First-principles data

Os2B3C [Pmn2_1, #31], pressure: 8 GPa by DFT-PBE → near-Fermi-level density of states (DOS, window half-width ≈ 0.4 eV) 0.354 states/eV per atom
LiAg3Ir2O6 [C2/m] by DFT-r2SCAN → near-Fermi-level density of states (DOS, window half-width ≈ 0.4 eV) 0.386 states/eV per atom, electron spin polarization in an energy window around E_F -67.04 %, highest spin moment of any atom 0.615 Bohr magnetons
pyrite-type PdS2 [Pa-3] by r2SCAN+rVV10 → near-Fermi-level density of states (DOS, window half-width ≈ 0.4 eV) 0.541 states/eV per atom
Ag3SbO4 [P-43n, #218] by DFT-PBEsol (remark: doubtful) → near-Fermi-level density of states (DOS, window half-width ≈ 0.4 eV) 0.184 states/eV per atom
Ta4WTi2C7 [Cm, #8], under biaxial strain of -2.4% in the (001) plane by DFT-PBE (remark: doubtful: the average over energy may be far from the value at the Fermi level itself, and can even change the other way) → near-Fermi-level density of states (DOS, window half-width ≈ 0.4 eV) 0.321 states/eV per atom
ordered Si0.25Ge1.75Mo [Pm, #6] by DFT-PBEsol → near-Fermi-level density of states (DOS, window half-width ≈ 0.4 eV) 0.152 states/eV per atom
Ta6NbC7 [R-3m], +2% biaxial strain in the (0001) plane, other dimensions held by DFT-PBEsol → near-Fermi-level density of states (DOS, window half-width ≈ 0.4 eV) 0.328 states/eV per atom, strain energy 20.92 meV atom⁻¹, mean in-plane stress σ_∥ (positive = tensile) 14.72 GPa
Co3NiSi8 [Pm-3m], -3% biaxial strain in the (110) plane by DFT-PBE (remark: doubtful) → near-Fermi-level density of states (DOS, window half-width ≈ 0.4 eV) 0.282 states/eV per atom